| formula | symmetry | method | imaginary part of the interband dielectric function at 3 eV | imaginary part of the interband dielectric function at 5 eV |
|---|---|---|---|---|
| cubic YCd₃ | Fm3̄m, #225 | r²SCAN | 16 | 5.4 |